BaP3 [C2/m], (100)-plane biaxial strain: +3%, cell clamped out of plane | HSE06 | theoretical band gap 1.23 eV
WMoRh2 [Cmmm] | HSE12 | theoretical band gap 0.00 eV
ordered SnS0.2Se0.6Te0.2 [R3m], uniaxially strained by -1.5% along [0001] | HSE06 | theoretical band gap 0.00 eV
Cu6SiO8 [F-43m] | HSE06 | theoretical band gap 1.95 eV
Ga2ZnSnN4 [Pm] | LDA | theoretical band gap 0.37 eV
BaSnF6 [R-3m] | HSE06 | theoretical band gap 7.50 eV
ordered Sr0.5Ca0.5AlSiO4F [C2], (010) in-plane biaxial strain of -0.75% | GW (G0W0@r²SCAN) | theoretical band gap 8.27 eV
AlVO4 [Cmcm] | LDA | theoretical band gap 3.12 eV